Q: What does r2SCAN with a full core hole give for an O atom (of a hydroxyl; neighbours Zn at 1.99 Å (which has 4 O), Zn at 2.13 Å (4 O), Zn at 2.16 Å (5 O); H at 0.987 Å; 0.99 Å from the defect) at interstitial H (charge +1; as a hydroxyl; nearest metals Zn at 2.3 Å, Zn at 2.5 Å, Zn at 2.5 Å, Zn at 2.6 Å and Ga at 2.8 Å) in amorphous In-Ga-Zn-O (In:Ga:Zn = 2:1:3) (1 eV smearing, energy calibration from the experimental ZnO peak position) (remark: such values missed their lab check; a learned potential made the glass)?
A: The O K-edge absorption threshold (taken at a cross-section of 0.25 Mb) is 533.67 eV, the spectral centroid Ec of the oxygen K-edge absorption in the range 528 to 548 eV is 539.18 eV, the position of the 1st of 2 absorption peaks at the O K edge is 535.9 eV and the O K-edge absorption peak energy (2nd of 2 peaks) is 539.2 eV.

Task: estimate the HSE06 on r2SCAN+rVV10 geometries result for a vacuum-separated ZrO2 (101) slab containing 6 cation planes and constructed from the non-centrosymmetric orthorhombic structure (space group Pca2_1) (polar axis: c, cell area: 37 Å², adsorbed H2O: 3 per face, H⁺ moved from positive to negative face: 1) (remark: not checked against measurements; the bare film is only metastable; sensitive to the arrangement of H).
Answer: Δ(E_vac − E_VBM) relative to the bare film (bulk VBM, mean of the two faces) -0.96 eV

Task: estimate the HSE06 on r2SCAN geometries result for CdS:Cl (wurtzite, P6₃mc) with Cl replacing 2.78% of the S atoms (5.5×10²⁰ cm⁻³) (periodic dopant array, charge state q = 0, cell fixed to the undoped r2SCAN+rVV10 lattice, no SOC) (remark: this method missed its lab check).
Answer: Fermi energy EF above the valence-band maximum (VBM) 3.087 eV, absorption-edge blueshift 1.024 eV, electron Drude effective mass 0.357 m_e and bare plasma energy 1.46 eV

Q: What does rev-vdW-DF2 give for HF/Ir(100) (remark: this method missed its lab check on binding energies)?
A: The adsorption free energy in the harmonic approximation at 200 °C and 10 Pa is 0.64 eV, the adsorption free energy in the harmonic approximation at 300 °C and 10 Pa is 0.80 eV and the adsorption free energy in the harmonic approximation at 400 °C and 10 Pa is 0.96 eV.

Task: estimate the r2SCAN+rVV10 result for MeCpPtMe3/W(110), bare surface (molecular adsorption, coverage 0.88 nm⁻²) (remark: partly dissociated, with a bond stretched by over 18%; at best metastable, as a reacted form is lower in r2SCAN+rVV10).
Answer: substrate deformation energy E_def,sub 0.41 eV and interaction energy (E_int) of the distorted fragments, adsorbate and surface -10.44 eV

Task: estimate the r²SCAN result for a Zn atom (bonded to 4 O; 3.42 Å from the defect) at an O vacancy holding two H (charge +2; as one H on metal and a hydroxyl; the missing O was bonded to 2 Ga and 1 Zn; nearest metals Ga at 1.7 Å, Zn at 2.0 Å, Ga at 2.9 Å, Zn at 3.0 Å and Ga at 3.3 Å) in a-GaZnO (Ga:Zn = 1:5) (remark: not checked against measurements; a learned potential made the glass; without the cell's charged background, about 0.2 eV higher per unit of positive charge; with the core hole its sign may differ).
Answer: Zn 1s binding energy shift in the initial-state approximation, relative to the Zn mean in the pristine film 0.17 eV and defect-induced initial-state shift in the Zn 1s binding energy of the same atom -0.01 eV

Q: What does HSE06 give for a near-interface oxygen vacancy in the a-Al2O3/ZnO(11-20) stack (d = 4.2 Å from interface 2 into a-Al2O3, local coordination 3 × Al) (remark: one site in one model)?
A: The spin-only total magnetic moment of the supercell, charge state +1 is 1 μ_B, the shortest Al–Al internuclear distance across the vacancy with defect charge q = +1 is 3.20 Å and the max. Hirshfeld spin per atom (Al, q = +1) is 0.35 μ_B.

Task: estimate the LAK on r2SCAN geometries result for an O atom (bonded to 3 In and 1 Zn; 2.51 Å from the defect) at an O vacancy holding one H (charge -1; as H on metal; the missing O was bonded to 3 In and 1 Zn; nearest metals In at 2.0 Å, Zn at 2.2 Å, In at 2.3 Å, In at 2.3 Å and Ga at 3.0 Å) in amorphous In-Ga-Zn-O (In:Ga:Zn = 3:1:1) (remark: such values missed their lab check; a learned potential made the glass; it may ionize in a larger cell; metals trap two of the electrons, and in HSE06 such forms are almost never as stable as charge +1; includes a lasting rearrangement of the glass).
Answer: ¹⁷O quadrupolar coupling constant C_Q -2.60 MHz

Task: estimate the r2SCAN ΔSCF on r2SCAN+rVV10 geometries result for a C atom (in C6H12NSi2; bonded to 3 H and Si; C-Si 1.86 Å) of reacted SiMe3(NHSiMe3) (split into C6H12NSi2 (on Ti) and 7 × H (on Ti)) on pristine Ti(0001) (surface coverage 0.84 nm⁻²) (remark: its lab check passed, but had no case like this; other products may be lower; the hole is probably overscreened in this small cell; a charge-transfer final state, so the main line may lie higher).
Answer: C 1s BE (vs. EF, one-point calibration to experiment) 284.76 eV

Task: estimate the r²SCAN result for an In atom (bonded to 5 O; 3.32 Å from the defect) at interstitial H (charge -1; as H on metal; nearest metals Zn at 1.7 Å, Zn at 1.8 Å, Ga at 3.1 Å, Zn at 3.1 Å and Ga at 3.2 Å) in amorphous In-Ga-Zn-O (In:Ga:Zn = 3:2:1) (remark: such values missed their lab check, which had only other elements; a learned potential made the glass; usually not the lowest form at this charge).
Answer: ¹¹⁵In nuclear quadrupole coupling constant (C_Q) 170 MHz and η (EFG) 0.86

Task: estimate the HSE06-D3(BJ)//r2SCAN+rVV10 result for the etch step (*Si)2(*SiH)SiF + HF(g) + H2O(g) → (*Si)(*SiH)SiF2 + *SiH + H2O(g) (HF breaking the Si-Si back bond, with H2O as the proton's relay; doped with P; P in place of a subsurface Si, two bonds from the site) on dimerized Si(100)-(2×1) with one terminal Si-H bond per dimer atom (simulation cell of 1.18 nm²) (remark: for very heavy doping, and the dopant's effect is uncertain by about 0.1 eV; its k-points omit Γ, so the gap may be too wide).
Answer: calculated thin-slab band gap including surface states after the reaction step and removal of any gaseous product 1.04 eV, vacuum-referenced energy of the slab's highest occupied state after reaction and desorption of any volatile product -5.07 eV and lowest unoccupied orbital energy ε_LUMO of the slab relative to E_vac (post-step, any volatile product removed) -4.03 eV

Q: What does r²SCAN give for In substituting for Mg (InMg) in MgZnO2 in Pmc21 (ordered phase of the alloy)?
A: The Bader charge of the In atom in charge state +1 is 1.84 e.

Q: What does r²SCAN give for the H–Ba complex (H_{i}–Ba_{Hf}) in m-hafnium oxide (defect charge -3, O site with CN = 3, host d(O–Hf) = 2.04–2.14 Å) (remark: such values missed their lab check)?
A: The initial-state O 1s core-level shift ΔEB with respect to the perfect crystal for the atom at 1.3 Å from the defect centre is -1.66 eV, the initial-state O 1s core-level shift ΔEB with respect to the perfect crystal for the atom at 2.7 Å from the defect centre is -1.10 eV, the initial-state O 1s core-level shift ΔEB with respect to the perfect crystal for the atom at 2.8 Å from the defect centre is -0.44 eV, the oxygen 1s initial-state core-level shift (CLS) in binding energy with respect to the pristine crystal, for the one atom with the lower value among 2 inequivalent types 2.9 Å from the center of the defect is -0.68 eV, the initial-state O 1s core-level binding energy shift relative to the pristine crystal for an atom 2.9 Å from the defect center (higher value of 2 inequivalent site types at that distance) is -0.54 eV and the initial-state O 1s core-level shift ΔEB with respect to the perfect crystal for the atom at 3.0 Å from the defect centre is -1.22 eV.

Task: estimate the r2SCAN+rVV10 result for the reaction Si-C + CH3OH → Si-OCH3 + H-C of one molecule with one Si-C bond in hydrogen-free a-SiOC containing 9 at.% carbon (Si42C10O64 cell) (at one 2.05 Å bond picked for a low transition state, with the attacked Si bonded to 2 O and 2 C, and the leaving C to 4 Si at angles of 100°, 101° and 113° to the bond, before the molecule comes) (remark: the glass is a bond-switching model).
Answer: atoms-in-molecules (AIM) charge on the Si undergoing attack 2.95 e and atoms-in-molecules (AIM) net charge of the leaving carbon -2.66 e

Task: estimate the r²SCAN result for B trapped at a vacancy of Nb in NbSi2 in P6222 (remark: not checked against measurements).
Answer: log10 of the vacancy concentration per host atom required to trap 50% of the B at 100 °C -9.3, log10 of the vacancy concentration per host atom required to trap 50% of the B at 400 °C -5.6 and log10 of the vacancy concentration per host atom required to trap 50% of the B at 800 °C -3.9

Task: estimate the ωB97M-V/SMD//B3LYP-D4 result for the second transition state in the aqueous cleavage of the Si-N bond of Si(NHSiH3)2(NH2)-NH2 (a cluster model of silicon nitride) by HO2⁻ (keeping its O-O bond) (3 further explicit waters, etchant at 1 mol/L, associative path; at this point: H transfer).
Answer: Wiberg bond index (WBI) for the Si-N bond to the departing group 0.73, partial charge on the central Si from IAO population analysis 1.69 e and intrinsic atomic orbital (IAO) charge of the departing nitrogen -1.00 e

Task: estimate the r²SCAN result for an In atom (bonded to 5 O; 3.64 Å from the defect) at interstitial H (charge -1; as H on metal; nearest metals Zn at 1.6 Å, Zn at 1.7 Å, Zn at 3.2 Å, Zn at 3.2 Å and Zn at 3.2 Å) in a-InZnO (In:Zn = 1:2) (remark: such values missed their lab check, which had only other elements; a learned potential made the glass; usually not the lowest form at this charge).
Answer: ¹¹⁵In nuclear quadrupole coupling constant (C_Q) -278 MHz and η (EFG) 0.84

Task: estimate the r²SCAN result for Ca on Ga's site with added H near the interface of Al2O3 on GaN(0001) (3.3 Å into the GaN from interface 1, the Ga face, (0001), of GaN against Al2O3) (remark: one site in one model; shallow levels aren't counted; its depth differs with its charge).
Answer: stable charge state across the GaN band gap 0.00 e

Task: estimate the HSE06 on r2SCAN geometries result for Al on Si's site at the Si core of the 90° Shockley partial in SiC in F-43m (Burgers vector 1/6⟨112⟩, line along ⟨110⟩, glide plane (111), core structure: glide set, with the double-period reconstruction, one defect per 12.3 Å of line) (remark: not checked against measurements).
Answer: most stable charge state at the dislocation core with the Fermi level at mid-gap 1 e, thermodynamically stable defect charge state in bulk, midgap Fermi level -1 e and ε(+1/-1) − E_VBM,bulk at the core 1.28 eV

Q: What does ωB97X-D3(BJ) give for the initial complex of MoH2Cl2 with AlH3 on the gas-phase ligand-exchange pathway to MoH3Cl + AlH2Cl (multiplicity = 3)?
A: The net spin population (α − β) on the first reactant moiety is 1.91.

Q: What does r2SCAN on HSE06 geometries give for the N–F complex (NO–FO) in bixbyite yttrium oxide (charge -1, spin 1/2, about C1 symmetry, nucleus: Y with 6 O at 2.24 to 2.38 Å, 3.82 Å from the atom with the most spin) (remark: hardly checked against measurements for such a metal; this charge is never the stable one; the orbital term is left out, and may be large; the isotropic part lacks core polarization)?
A: The isotropic HFCC of ⁸⁹Y is -22.0 MHz and the anisotropic ⁸⁹Y hyperfine parameter b (A∥ = a + 2b) is -3.01 MHz.

Q: What does r2SCAN ΔSCF on r2SCAN+rVV10 geometries give for a C atom (in C3H9Si; bonded to 3 H and Si; one of 3 alike) of the adsorbed product of the step N-H* + SiMe3(NMe2) → N-SiMe3* + HNMe2 on θ-TaN(0001), with a full layer of NH in the places of the next N (surface coverage 1.12 nm⁻²) (remark: its lab check passed, but had no case like this; an idealized termination; the program warned about the relaxation's electronic state; the slab is probably too thin, so it may be 0.4 eV off; the product may have lower forms; the hole is probably overscreened in this small cell)?
A: The C 1s BE (vs. EF, one-point calibration to experiment) is 284.49 eV.

Q: What does PBEsol ΔSCF on r2SCAN+rVV10 geometries give for a Sn atom (in C4H13N2OSn; bonded to O and 2 N, and to 3 O of the surface) of the adsorbed product of the step O-Sn(NMe2)3* + H2O → O-Sn(NMe2)2(OH)* + HNMe2 (earlier: Sn(NMe2)4 binds at O-H and loses NMe2 as HNMe2) on amorphous InGaZnO4 with a surface OH density of 6.9 nm⁻² (surface coverage 0.86 nm⁻²) (remark: its lab check passed, but had no case like this; one small patch, and a learned potential made the glass; the surface is metastable, as it has a lower form; its calibration, in a metal, may not carry over; the product may have lower forms)?
A: The EB(Sn 3d5/2) (adsorbate-free surface E_vac = 0, calibrated to one experimental line) is 490.59 eV.

Task: estimate the HSE06 on r2SCAN geometries result for an O atom (bonded to 2 In and 2 Ga at 2.00 to 2.30 Å) in amorphous In-Ga-Zn-O (In:Ga:Zn = 1:2:1) (non-defective cell, melt-quench realization 8) (remark: such values missed their lab check; a learned potential made the glass).
Answer: ¹⁷O quadrupolar coupling constant C_Q 2.94 MHz

Task: estimate the HSE06 on r2SCAN geometries result for interstitial H at the threading screw (c-type) dislocation in AlN in P63mc (Burgers vector [0001], line along [0001], lowest core structure found, one defect per 10.0 Å of line) (remark: the same calculation in r2SCAN missed its lab check in Si).
Answer: segregation energy to the dislocation for charge state +1, sign chosen so that positive means attraction 2.36 eV and segregation energy to the dislocation for charge state -1, sign chosen so that positive means attraction 2.47 eV

Q: What does r²SCAN give for wurtzite AlN with 16.7% Mg and 16.7% Hf on the cation sublattice (uniform switching path through layered-hexagonal, (0001) film, ε_biax = +3%, one quasirandom Al32Mg8Hf8N48 cell) (remark: not checked against measurements)?
A: The energy barrier to polarisation reversal, ΔEb is 94.0 meV per formula unit, the reaction energy of polarization switching, E_final − E_initial, without dopant rearrangement is -5.7 meV per formula unit and the c-axis spontaneous polarization, half the polarization change on switching is 96.4 μC/cm².

Q: What does ωB97X-D3(BJ) give for an intermediate in the gas-phase exchange of ligands between RuF5 and Al(CH3)2Cl to give RuClF4 and Al(CH3)2F (quartet, with both the old and the new bonds)?
A: The length of the Ru–F bond that is cleaved in the reaction is 2.13 Å, the Mayer bond index of the Ru-F bond that the reaction cleaves is 0.32, the length of the Al–Cl bond that is cleaved in the reaction is 2.30 Å, the Mayer bond index of the Al-Cl bond that the reaction cleaves is 0.64, the Ru-Cl internuclear distance for the bond formed in going from reactants to products is 2.42 Å and the Mayer bond order (MBO) of the Ru–Cl bond created during the reaction is 0.65.

Q: What does r²SCAN give for an O atom (bonded to 4 In at 2.10 to 2.53 Å) in amorphous-phase In2O3 (non-defective cell, melt-quench realization 6) (remark: such values missed their lab check; a learned potential made the glass)?
A: The ¹⁷O quadrupolar coupling constant C_Q is 1.29 MHz and the η (EFG) is 0.68.

Task: estimate the r2SCAN+rVV10 result for polar o-Hf0.5Zr0.5O2 with 12.5% of the cations replaced by Sc and 3.12% of the O sites left vacant as compensation ((111) layer under equibiaxial strain of 0%, one Hf14Zr14Sc4O62 special quasi-random cell, domain-wall-free switching through Pbcm with oxygen displaced across the cation layers) (remark: not checked against measurements).
Answer: energy barrier to polarisation reversal, ΔEb 178.4 meV per formula unit, reaction energy of polarization switching, E_final − E_initial, without dopant rearrangement 15.2 meV per formula unit, c-axis spontaneous polarization, half the polarization change on switching 73.0 μC/cm² and out-of-plane spontaneous polarisation 42.4 μC/cm²

Task: estimate the ωB97M-V/SMD//B3LYP-D4 result for the first transition state for cleavage of the Si–O bond in the SiO2 cluster model Si(OSiH3)3-OSiH3 by H2F3⁻ in aqueous solution (3 further explicit waters, etchant at 1 mol/L, associative path; at this point: Si-F forms).
Answer: Wiberg bond index (WBI) for the Si-O bond to the departing group 0.70, partial charge on the central Si from IAO population analysis 1.90 e, intrinsic atomic orbital (IAO) charge of the departing oxygen -1.01 e and Si-F WBO (bond being formed) 0.22

Task: estimate the RPBE on r2SCAN+rVV10 geometries result for the short-circuited TiN(111)/wz-Al0.67Sc0.33N(0001)/TiN(111) heterostructure with each electrode terminated by its Ti plane (8 cation planes thick, ordered alloy with zigzag chains of the rarer cation, rock-salt TiN strained to fit the film, single domain, with Y in place of all the outermost cations at its top interface) (remark: not checked against measurements; the electrode is strained by up to 5.6%; an interface reacted).
Answer: energy of the up-polarized state relative to the down-polarized state 0.62 J/m^2

Task: estimate the ωB97X-D3(BJ) result for gaseous Zr(GeH3)(NMe2)3⁺ (doublet, cation of: tris(dimethylamido)(germyl)zirconium).
Answer: E_ZPE 7.385 eV